First-principles data

At the r²SCAN+SOC level, free carriers (electrons) in KAlH$_{4}$P$_{4}$O$_{14}$ (space group P$\bar{1}$) shows a (S²σ/τ)_max at T = 300 K of 3.0 ×10¹⁰ W/(m K² s), a (S²σ/τ)_max at T = 600 K of 8.4 ×10¹⁰ W/(m K² s) and a (S²σ/τ)_max at T = 900 K of 15 ×10¹⁰ W/(m K² s).